Simulation summary

According to harmonic transition-state theory on optB88-vdW//rev-vdW-DF2, *CHCCHCHCHCHO → *CHCCHCCHCHO + *H over Ru(0001) (remark: the same calculation in rev-vdW-DF2 missed its lab check on barriers) has a 200 °C forward rate constant, log10(k/s⁻¹) of 9.9, a 300 °C forward rate constant, log10(k/s⁻¹) of 10.5, a 400 °C forward rate constant, log10(k/s⁻¹) of 10.9 and a base-10 logarithm of the per-site reverse rate constant in s⁻¹ at 300 °C and unit coverages of 7.3.